DFT results

Crystal	Space group	Method	Formation energy per atom [eV/atom]
Hf3N4	Cmcm	r²SCAN	-1.9